First-principles data

We ran r2SCAN meta-GGA on orthorhombic Ba2AgSn3 [Fmmm] and found that its mean Ba Bader volume is 30.5 Å3, its mean Ag Bader volume is 29.9 Å3 and its mean Sn Bader volume is 37.9 Å3. We ran r2SCAN meta-GGA on tetragonal MnRu2Ir5 [I4/mmm] and found that its mean Mn Bader volume is 9.1 Å3, its mean Ru Bader volume is 12.6 Å3 and its mean Ir Bader volume is 15.4 Å3. When rhombohedral Sb2AsTe [R-3m] is calculated with r2SCAN+rVV10, the mean Sb Bader volume is 26.5 Å3, the mean As Bader volume is 24.4 Å3 and the mean Te Bader volume is 32.0 Å3. We ran r2SCAN+rVV10 on orthorhombic YB [Cmcm] and found that its mean Y Bader volume is 21.2 Å3 and its mean B Bader volume is 15.3 Å3.